Simulation summary

- MoSeS [P6̄m2, hexagonal], F-for-S substitution: r2SCAN+rVV10 with HSE06 band edges photoluminescence linewidth at 300 K for recombination of a conduction-band electron with the defect in charge state +1 0.31 eV
- Cu₂CdGeSe₂S₂ [C2, monoclinic], Sb-for-Ge substitution: r2SCAN with HSE06 band edges photoluminescence linewidth at 300 K for recombination of a valence-band hole with the defect in charge state 0 0.26 eV
- Ga4SnS7 [Pc], N on S's site, site 2a at 0.22 0.24 0.93: r2SCAN with HSE06 band edges (remark: further charges may be stable) photoluminescence linewidth at 300 K for recombination of a conduction-band electron with the defect in charge state 0 0.45 eV
- hexagonal RbMgF₃ [P6₃/mmc, hexagonal], F self-interstitial: r2SCAN with HSE06 band edges photoluminescence linewidth at 300 K for recombination of a conduction-band electron with the defect in charge state 0 0.92 eV
- double perovskite Sr₂YSbO₆, Mg-for-Y substitution: r2SCAN with HSE06 band edges photoluminescence linewidth at 300 K for recombination of a conduction-band electron with the defect in charge state 0 0.68 eV
- ScVO₄ [Cmcm, orthorhombic], N-for-O substitution, 8g site at (0.24, 0.98, 0.25): r2SCAN with HSE06 band edges photoluminescence linewidth at 300 K for recombination of a conduction-band electron with the defect in charge state 0 0.64 eV
- CsSb(PO4)2 [P-3], N on O's site, site 6g at 0.06 0.35 0.37: r2SCAN with HSE06 band edges photoluminescence linewidth at 300 K for recombination of a conduction-band electron with the defect in charge state 0 0.82 eV
- ZnMo2O7 [P21], Nb on Mo's site, site 2a at 0.39 0.62 0.34: r2SCAN with HSE06 band edges (remark: further charges may be stable) photoluminescence linewidth at 300 K for recombination of a conduction-band electron with the defect in charge state 0 0.72 eV
- GeAs₂O₄ [P2₁/c, monoclinic], Ge-site vacancy: r2SCAN with HSE06 band edges (remark: further charges may be stable) photoluminescence linewidth at 300 K for recombination of a conduction-band electron with the defect in charge state -1 0.69 eV
- K₃VO₃S [P2₁/m, monoclinic], Ba-for-K substitution, on the 2e position, fractional coordinates 0.26, 0.25, 0.5: r2SCAN with HSE06 band edges (remark: further charges may be stable) photoluminescence linewidth at 300 K for recombination of a valence-band hole with the defect in charge state 0 0.45 eV
- Al₂(CN₂)₃ [R3̄c, rhombohedral], Al-site vacancy: r2SCAN with HSE06 band edges photoluminescence linewidth at 300 K for recombination of a conduction-band electron with the defect in charge state -2 0.62 eV
- Sr3Te2S [I4/mmm], N on Te's site: r2SCAN+rVV10 with HSE06 band edges photoluminescence linewidth at 300 K for recombination of a conduction-band electron with the defect in charge state 0 0.46 eV